Relaxed structures from a DFT study of Cu on Zn's site at the Zn core of the 30° Shockley partial in ZnS (F-43m)

They can include metastable forms and reference structures, such as a clean host or a free molecule. Learned potentials proposed many of the starting structures, and made any amorphous part.

The defect in the perfect supercell (CuS288Zn287, charge +1, net moment 2 μB), relaxed in r2SCAN:
576
Lattice="19.8046 -18.672 0 19.8046 18.672 0 0 0 15.2456" pbc="T T T"
Zn 22.005 -15.56 -0.001
S 22.007 -13.225 -0.001
Zn 17.605 -12.447 -0.001
Zn 24.207 -12.448 0.001
S 17.606 -10.113 -0.001
S 24.212 -10.111 -0.001
Zn 13.204 -9.335 -0.001
Zn 19.806 -9.334 0
Zn 26.41 -9.336 0.004
S 13.204 -7.001 -0.001
S 19.809 -7 -0.001
Zn 8.8 -6.225 -0.002
Zn 15.404 -6.223 -0.001
Zn 22.009 -6.222 0
Zn 28.631 -6.226 0.001
S 8.8 -3.89 -0.001
S 15.403 -3.888 0
S 22.007 -3.889 0
Zn 11.001 -3.112 -0.001
Zn 17.604 -3.11 0
Zn 24.206 -3.11 0
S 4.398 -0.779 -0.001
S 11.001 -0.776 -0.001
S 17.603 -0.775 0
S 24.207 -0.778 -0.001
Zn 6.599 -0.001 -0.001
Zn 13.202 0.001 0
Zn 19.804 0.001 0
Zn 33.008 -0.003 -0.001
S 6.6 2.335 0
S 13.202 2.338 0
S 19.804 2.336 0
Zn 8.8 3.11 0.001
Zn 15.403 3.115 -0.001
Zn 22.005 3.112 -0.001
Zn 35.209 3.111 -0.001
S 8.802 5.448 0.002
S 22.005 5.446 -0.001
Zn 11.002 6.219 0.003
Zn 17.605 6.225 -0.001
S 11.001 8.559 0.006
Zn 13.194 9.346 0.004
Zn 18.705 -15.558 1.905
S 18.705 -13.225 1.904
S 25.305 -13.227 1.906
Zn 14.304 -12.447 1.904
Zn 20.906 -12.447 1.905
S 14.305 -10.114 1.904
S 20.908 -10.112 1.905
S 27.506 -10.116 1.909
Zn 9.902 -9.337 1.904
Zn 16.505 -9.334 1.905
Zn 23.107 -9.335 1.907
S 9.902 -7.003 1.904
S 16.506 -7 1.905
S 23.115 -7.001 1.903
S 29.706 -7.004 1.915
Zn 12.102 -6.224 1.905
Zn 18.706 -6.222 1.905
Zn 25.315 -6.222 1.905
Zn 31.905 -6.227 1.923
S 5.498 -3.892 1.904
S 12.102 -3.889 1.905
S 18.705 -3.888 1.906
S 25.31 -3.89 1.904
S 31.907 -3.893 1.906
Zn 7.699 -3.113 1.904
Zn 14.303 -3.111 1.905
Zn 20.905 -3.11 1.906
Zn 27.509 -3.113 1.905
Zn 34.106 -3.109 1.908
S 1.096 -0.779 1.904
S 7.7 -0.779 1.905
S 14.303 -0.775 1.905
S 20.905 -0.777 1.906
S 27.509 -0.781 1.902
S 34.108 -0.778 1.904
Zn 3.299 -0.001 1.905
Zn 9.9 -0.001 1.906
Zn 16.503 0.002 1.906
Zn 23.105 0.001 1.905
Zn 29.709 -0.008 1.9
Zn 36.309 0.003 1.906
S 3.298 2.333 1.905
S 9.901 2.335 1.906
S 16.502 2.338 1.905
S 23.106 2.334 1.905
S 29.71 2.326 1.9
S 36.308 2.335 1.904
Zn 5.499 3.11 1.906
Zn 12.101 3.11 1.907
Zn 18.704 3.113 1.905
Zn 25.305 3.112 1.904
Zn 31.908 3.111 1.904
S 12.102 5.448 1.907
S 18.702 5.448 1.904
S 25.306 5.445 1.904
S 31.909 5.444 1.903
Zn 7.699 6.22 1.909
Zn 14.301 6.225 1.904
Zn 20.905 6.224 1.904
Zn 27.507 6.222 1.903
S 14.298 8.565 1.904
S 20.902 8.558 1.903
S 27.506 8.556 1.903
Zn 9.898 9.333 1.914
Zn 16.502 9.336 1.903
Zn 23.105 9.335 1.903
S 16.486 11.671 1.896
S 23.1 11.669 1.902
Zn 18.695 12.448 1.899
Zn 25.303 12.446 1.903
S 18.697 14.78 1.902
Zn 20.902 15.56 1.903
S 19.804 -16.337 3.81
Zn 22.004 -15.56 3.811
S 15.405 -13.224 3.809
S 22.005 -13.226 3.811
Zn 17.605 -12.445 3.81
Zn 24.204 -12.449 3.812
S 11.004 -10.115 3.809
S 17.606 -10.112 3.81
S 24.206 -10.114 3.812
Zn 13.204 -9.335 3.81
Zn 19.806 -9.334 3.811
Zn 26.404 -9.338 3.815
S 13.204 -7.001 3.81
S 19.81 -7 3.81
S 26.406 -7.003 3.813
Zn 8.8 -6.226 3.81
Zn 15.405 -6.222 3.811
Zn 22.01 -6.223 3.81
Zn 28.602 -6.223 3.819
S 8.8 -3.891 3.81
S 15.404 -3.888 3.811
S 22.008 -3.889 3.811
S 28.607 -3.89 3.811
S 35.207 -3.89 3.809
Zn 4.398 -3.113 3.809
Zn 11 -3.113 3.811
Zn 17.604 -3.11 3.812
Zn 24.207 -3.112 3.811
Zn 30.805 -3.11 3.811
S 4.398 -0.78 3.81
S 11.001 -0.778 3.811
S 17.604 -0.774 3.812
S 24.208 -0.779 3.81
S 30.809 -0.779 3.808
S 37.408 -0.777 3.81
Zn 0 0.002 3.81
Zn 6.599 -0.002 3.811
Zn 13.201 0 3.811
Zn 19.805 0.001 3.812
Zn 26.407 -0.001 3.809
Zn 33.008 0.003 3.81
S 6.6 2.333 3.811
S 13.202 2.336 3.812
S 19.804 2.336 3.811
S 26.408 2.332 3.809
S 33.009 2.335 3.809
Zn 8.799 3.109 3.812
Zn 15.402 3.113 3.811
Zn 22.005 3.112 3.811
Zn 28.608 3.108 3.807
Zn 35.209 3.115 3.81
S 8.801 5.445 3.813
S 22.004 5.447 3.81
S 28.609 5.442 3.808
S 15.401 5.451 3.81
Zn 11 6.221 3.814
Zn 17.603 6.224 3.81
Zn 24.206 6.223 3.81
Zn 30.808 6.224 3.809
S 11.002 8.556 3.815
S 17.6 8.56 3.808
S 24.204 8.557 3.809
Zn 13.201 9.335 3.815
Zn 19.803 9.336 3.808
Zn 26.406 9.334 3.809
S 13.203 11.668 3.819
S 19.795 11.67 3.805
S 26.403 11.668 3.809
Zn 15.401 12.45 3.811
Zn 22 12.447 3.807
S 22 14.781 3.808
Zn 17.604 15.563 3.81
Zn 18.705 -15.558 5.716
S 18.705 -13.224 5.716
S 25.305 -13.227 5.717
Zn 14.305 -12.445 5.715
Zn 20.905 -12.447 5.716
S 14.306 -10.112 5.716
S 20.906 -10.113 5.717
S 27.507 -10.115 5.718
Zn 9.903 -9.337 5.715
Zn 16.506 -9.333 5.716
Zn 23.105 -9.336 5.718
S 9.901 -7.003 5.715
S 16.508 -6.999 5.717
S 23.108 -7.002 5.718
S 29.706 -7.002 5.719
Zn 12.102 -6.224 5.716
Zn 18.709 -6.221 5.717
Zn 25.305 -6.223 5.719
Zn 31.902 -6.22 5.716
S 5.497 -3.892 5.715
S 12.102 -3.889 5.716
S 18.707 -3.887 5.717
S 25.308 -3.89 5.718
S 31.907 -3.888 5.713
Zn 7.699 -3.114 5.716
Zn 14.302 -3.111 5.717
Zn 20.907 -3.111 5.717
Zn 27.505 -3.11 5.716
Zn 34.108 -3.108 5.714
S 1.099 -0.778 5.715
S 7.699 -0.78 5.716
S 14.302 -0.775 5.717
S 20.906 -0.777 5.717
S 27.508 -0.778 5.715
S 34.108 -0.777 5.714
Zn 3.3 0 5.716
Zn 9.9 -0.002 5.717
Zn 16.502 0.003 5.717
Zn 23.107 0 5.716
Zn 29.707 0.002 5.713
Zn 36.309 0.004 5.715
S 3.3 2.334 5.716
S 9.901 2.333 5.717
S 16.502 2.339 5.718
S 23.107 2.334 5.716
S 29.709 2.333 5.714
S 36.309 2.336 5.715
Zn 5.5 3.11 5.717
Zn 12.101 3.11 5.718
Zn 18.704 3.114 5.717
Zn 25.307 3.111 5.715
Zn 31.909 3.115 5.714
S 12.102 5.446 5.718
S 18.702 5.449 5.716
S 25.307 5.444 5.715
S 31.909 5.447 5.715
Zn 7.699 6.222 5.718
Zn 14.302 6.222 5.718
Zn 20.904 6.224 5.715
Zn 27.508 6.221 5.715
S 14.303 8.558 5.718
S 20.901 8.559 5.715
S 27.507 8.555 5.715
Zn 9.9 9.335 5.719
Zn 16.503 9.336 5.716
Zn 23.104 9.335 5.715
S 16.503 11.67 5.713
S 23.098 11.669 5.714
Zn 18.704 12.45 5.714
Zn 25.302 12.446 5.715
S 18.703 14.782 5.714
Zn 20.904 15.561 5.715
S 19.804 -16.337 7.621
Zn 22.005 -15.559 7.621
S 15.405 -13.224 7.621
S 22.005 -13.225 7.622
Zn 17.606 -12.445 7.621
Zn 24.205 -12.449 7.622
S 11.004 -10.114 7.621
S 17.607 -10.111 7.622
S 24.207 -10.114 7.623
Zn 13.204 -9.335 7.621
Zn 19.807 -9.334 7.623
Zn 26.405 -9.337 7.622
S 13.204 -7.001 7.622
S 19.811 -7 7.625
S 26.409 -7.002 7.625
Zn 8.8 -6.225 7.621
Zn 15.405 -6.222 7.622
Zn 22.011 -6.222 7.626
Zn 28.605 -6.222 7.622
S 8.8 -3.891 7.622
S 15.404 -3.887 7.622
S 22.009 -3.889 7.624
S 28.608 -3.89 7.622
S 35.208 -3.889 7.618
Zn 4.399 -3.113 7.621
Zn 11 -3.112 7.622
Zn 17.604 -3.109 7.622
Zn 24.208 -3.111 7.624
Zn 30.805 -3.107 7.615
S 4.399 -0.779 7.622
S 11.001 -0.777 7.623
S 17.604 -0.774 7.623
S 24.208 -0.779 7.623
S 30.809 -0.777 7.62
S 37.408 -0.777 7.62
Zn 0.001 0.002 7.62
Zn 6.6 -0.001 7.622
Zn 13.201 0 7.623
Zn 19.805 0.002 7.622
Zn 26.407 0 7.622
Zn 33.009 0.004 7.618
S 6.6 2.333 7.622
S 13.202 2.337 7.624
S 19.804 2.336 7.622
S 26.408 2.332 7.622
S 33.009 2.336 7.62
Zn 8.8 3.11 7.622
Zn 15.402 3.115 7.624
Zn 22.005 3.112 7.621
Zn 28.608 3.109 7.621
Zn 35.21 3.116 7.62
S 8.802 5.446 7.623
S 22.004 5.447 7.621
S 28.609 5.443 7.621
S 15.401 5.452 7.626
Zn 11 6.222 7.622
Zn 17.604 6.225 7.623
Zn 24.206 6.223 7.62
Zn 30.808 6.224 7.621
S 11.003 8.558 7.623
S 17.6 8.561 7.623
S 24.204 8.557 7.62
Zn 13.201 9.336 7.62
Zn 19.804 9.336 7.621
Zn 26.406 9.334 7.62
S 13.205 11.67 7.612
S 19.798 11.671 7.622
S 26.403 11.668 7.62
Zn 22.002 12.448 7.621
Zn 15.404 12.451 7.616
S 22.001 14.781 7.621
Zn 17.605 15.563 7.618
Zn 18.706 -15.557 9.526
S 18.706 -13.223 9.527
S 25.306 -13.226 9.528
Zn 14.305 -12.447 9.526
Zn 20.907 -12.446 9.527
S 14.305 -10.113 9.527
S 20.91 -10.111 9.529
S 27.508 -10.114 9.528
Zn 9.902 -9.336 9.526
Zn 16.506 -9.334 9.527
Zn 23.109 -9.334 9.529
S 9.901 -7.002 9.527
S 16.506 -7 9.528
S 23.118 -7 9.533
S 29.712 -7.001 9.526
Zn 12.102 -6.223 9.527
Zn 18.707 -6.221 9.529
Zn 25.319 -6.222 9.534
Zn 31.912 -6.221 9.509
S 5.498 -3.891 9.527
S 12.102 -3.889 9.528
S 18.705 -3.887 9.528
S 25.312 -3.89 9.531
S 31.909 -3.888 9.519
Zn 7.7 -3.113 9.527
Zn 14.302 -3.111 9.528
Zn 20.905 -3.11 9.529
Zn 27.51 -3.112 9.528
Zn 34.108 -3.106 9.518
S 1.098 -0.778 9.527
S 7.7 -0.778 9.528
S 14.303 -0.775 9.529
S 20.905 -0.776 9.528
S 27.509 -0.78 9.529
S 34.109 -0.776 9.524
Zn 3.3 0 9.527
Zn 9.901 0 9.528
Zn 16.503 0.003 9.529
Zn 23.105 0.001 9.527
Zn 29.709 -0.005 9.527
Zn 36.31 0.004 9.523
S 3.3 2.334 9.527
S 9.902 2.336 9.529
S 16.502 2.339 9.529
S 23.106 2.334 9.527
S 29.71 2.328 9.529
S 36.309 2.336 9.526
Zn 5.5 3.111 9.527
Zn 12.102 3.112 9.529
Zn 18.705 3.113 9.528
Zn 25.306 3.112 9.526
Zn 31.908 3.112 9.525
S 18.703 5.449 9.528
S 25.306 5.445 9.526
S 31.909 5.445 9.527
S 12.102 5.451 9.529
Zn 7.7 6.222 9.527
Zn 14.301 6.229 9.532
Zn 20.905 6.224 9.527
Zn 27.507 6.223 9.526
S 14.298 8.57 9.533
S 20.902 8.559 9.527
S 27.507 8.556 9.526
Zn 9.901 9.336 9.524
Zn 16.503 9.337 9.528
Zn 23.105 9.335 9.526
S 16.492 11.672 9.528
S 23.1 11.669 9.527
Zn 18.7 12.45 9.528
Zn 25.303 12.447 9.527
S 18.7 14.782 9.525
Zn 20.904 15.561 9.526
S 19.804 -16.337 11.433
Zn 22.006 -15.559 11.433
S 15.404 -13.227 11.433
S 22.008 -13.223 11.434
Zn 17.605 -12.447 11.433
Zn 24.208 -12.447 11.433
S 11.003 -10.115 11.433
S 17.607 -10.113 11.434
S 24.214 -10.11 11.436
Zn 13.204 -9.335 11.433
Zn 19.807 -9.334 11.434
Zn 26.412 -9.335 11.433
S 13.204 -7.001 11.433
S 19.81 -7 11.435
S 26.433 -6.999 11.443
Zn 8.8 -6.225 11.432
Zn 15.404 -6.222 11.433
Zn 22.009 -6.221 11.435
Zn 28.64 -6.224 11.443
S 8.8 -3.89 11.433
S 15.403 -3.888 11.434
S 22.007 -3.888 11.435
S 28.615 -3.892 11.436
S 35.202 -3.889 11.428
Zn 4.399 -3.112 11.433
Zn 11.001 -3.112 11.433
Zn 17.604 -3.11 11.434
Zn 24.206 -3.11 11.434
Zn 30.82 -3.128 11.435
S 4.399 -0.778 11.433
S 11.002 -0.776 11.434
S 17.604 -0.775 11.434
S 24.207 -0.778 11.434
S 30.812 -0.792 11.435
S 37.406 -0.778 11.431
Zn 0.001 0.002 11.432
Zn 6.6 0 11.433
Zn 13.202 0.001 11.434
Zn 19.804 0.001 11.434
Zn 26.405 0.001 11.433
Zn 33.008 -0.001 11.428
S 6.601 2.336 11.434
S 13.203 2.339 11.435
S 19.804 2.336 11.433
S 26.407 2.333 11.433
S 33.008 2.331 11.432
Zn 8.801 3.111 11.434
Zn 15.403 3.116 11.435
Zn 22.005 3.112 11.433
Zn 28.607 3.11 11.432
Zn 35.209 3.112 11.431
S 8.803 5.45 11.434
S 22.005 5.447 11.432
S 28.608 5.443 11.432
S 15.401 5.455 11.436
Zn 11.003 6.224 11.434
Zn 17.605 6.225 11.434
Zn 24.206 6.224 11.432
Zn 30.808 6.224 11.432
S 11.003 8.565 11.434
S 17.6 8.561 11.434
S 24.204 8.558 11.432
Zn 19.804 9.335 11.432
Zn 26.406 9.335 11.432
Zn 13.196 9.357 11.435
S 13.168 11.698 11.436
S 19.795 11.67 11.433
S 26.404 11.669 11.432
Zn 22.001 12.447 11.433
Zn 15.386 12.452 11.428
S 22 14.781 11.432
Zn 17.605 15.562 11.43
Zn 18.703 -15.562 13.338
S 18.704 -13.227 13.339
S 25.312 -13.219 13.34
Zn 14.304 -12.447 13.338
Zn 20.905 -12.448 13.339
S 14.304 -10.114 13.338
S 20.909 -10.113 13.34
S 27.52 -10.102 13.342
Zn 9.902 -9.336 13.338
Zn 16.505 -9.334 13.339
Zn 23.108 -9.335 13.34
S 9.902 -7.002 13.338
S 16.506 -7 13.339
S 23.116 -7 13.34
S 29.772 -6.987 13.348
Zn 12.102 -6.223 13.339
Zn 18.706 -6.222 13.34
Zn 25.314 -6.221 13.341
Cu 31.945 -6.249 13.338
S 5.498 -3.891 13.338
S 12.102 -3.889 13.339
S 18.705 -3.888 13.34
S 25.31 -3.889 13.34
S 31.91 -3.946 13.332
Zn 7.7 -3.113 13.339
Zn 14.303 -3.111 13.34
Zn 20.904 -3.11 13.34
Zn 27.508 -3.112 13.339
Zn 34.102 -3.124 13.334
S 1.097 -0.778 13.338
S 7.7 -0.777 13.339
S 14.303 -0.775 13.34
S 20.905 -0.776 13.34
S 27.508 -0.78 13.338
S 34.101 -0.79 13.336
Zn 3.3 0.001 13.338
Zn 9.901 0 13.339
Zn 16.503 0.002 13.34
Zn 23.105 0.001 13.339
Zn 29.708 -0.005 13.337
Zn 36.308 -0.005 13.337
S 3.301 2.336 13.339
S 9.902 2.337 13.34
S 16.503 2.339 13.34
S 23.105 2.334 13.339
S 29.709 2.327 13.337
S 36.305 2.329 13.338
Zn 5.503 3.114 13.339
Zn 12.102 3.112 13.34
Zn 18.705 3.113 13.339
Zn 25.305 3.112 13.338
Zn 31.908 3.111 13.337
S 18.703 5.448 13.339
S 25.306 5.445 13.338
S 31.908 5.444 13.338
S 12.102 5.452 13.341
Zn 7.708 6.226 13.341
Zn 14.301 6.232 13.34
Zn 20.905 6.224 13.338
Zn 27.506 6.223 13.338
S 14.293 8.575 13.34
S 20.902 8.558 13.338
S 27.506 8.556 13.338
Zn 9.918 9.341 13.344
Zn 16.502 9.337 13.338
Zn 23.105 9.335 13.338
S 16.481 11.673 13.336
S 23.1 11.669 13.338
Zn 18.694 12.448 13.337
Zn 25.303 12.447 13.338
S 18.696 14.78 13.337
Zn 20.903 15.56 13.337
S 19.803 -16.338 15.244
S 15.404 -13.228 15.243
S 11.003 -10.115 15.244
S 26.427 -7 15.242
S 28.613 -3.894 15.243
S 35.197 -3.892 15.242
Zn 4.398 -3.113 15.244
Zn 30.82 -3.135 15.234
S 30.812 -0.797 15.237
S 37.404 -0.78 15.244
Zn -0.001 0 15.244
Zn 26.405 0 15.244
S 26.407 2.333 15.244
S 33.007 2.329 15.242
Zn 28.606 3.11 15.243
S 28.608 5.442 15.243
S 15.401 5.454 15.244
Zn 24.206 6.223 15.244
Zn 30.807 6.224 15.244
S 17.599 8.561 15.243
S 24.204 8.557 15.244
Zn 19.803 9.334 15.243
Zn 26.406 9.335 15.244
S 13.157 11.687 15.24
S 19.794 11.669 15.241
S 26.404 11.669 15.244
Zn 15.376 12.449 15.238
Zn 22 12.447 15.242
S 21.999 14.78 15.243
Zn 17.601 15.56 15.243
